{"compound": "Sn2PtS5Se", "space_group": "No. 8", "method": "HISS", "theoretical band gap [eV]": 2.17}
{"compound": "Mg3La", "space_group": "No. 194", "system": "(0001) facet, 10.5 Å slab", "method": "HSE06", "theoretical band gap [eV]": 0.00, "expt.": "bulk Mg3La (Fm-3m): band gap 0 eV (a metal, no gap)"}